Calculated properties

bare monoclinic HfO2(-111), one impact of a neutral 25 eV Xe atom, incident along the normal, aimed at a point 0.1 Å from the highest Hf atom, on a line that passes 1.69 Å from O at the top and 0.10 Å from Hf 0.9 Å below the top, slab at 0 K by r²SCAN molecular dynamics (remark: not checked against measurements; the total energy wasn't well conserved; one trajectory, not a mean) -> final kinetic energy of the scattered Xe atom 2.53 eV, scattered Xe energy normalized to its incident energy 10.1 %